Calculated properties

compound, case, functional, remark, orientationally averaged ε∞
tetragonal (P42/nmc) phase of Hf0.5Zr0.5O2 with cation-site La on 3.12% of cation sites and anion-site F on 1.56% of anion sites, "stress-free, one quasi-random Zr16Hf15LaO63F cell", DFT-LDA, not checked against measurements, 5.36
Pca21-phase ZrO2 doped with 12.5% La and 6.25% Ti (cation-site basis) and containing 3.12% compensating O vacancies (O-site basis), "stress-free, one quasi-random Zr26La4Ti2O62 cell", r2SCAN meta-GGA, not checked against measurements; the polar phase is strongly distorted, 5.00
polar orthorhombic (Pca21) Hf0.5Zr0.5O2 with Sc on 6.25% of the cation sites and compensating vacancies on 1.56% of the O sites, "stress-free, one quasi-random Hf15Zr15Sc2O63 cell", r²SCAN+rVV10, not checked against measurements, 4.85
polar orthorhombic (Pca21) HfO2 with N on 1.56% of the anion sites and F on 1.56% of the anion sites, "stress-free, Hf32O62NF cell", r²SCAN+rVV10, not checked against measurements, 4.74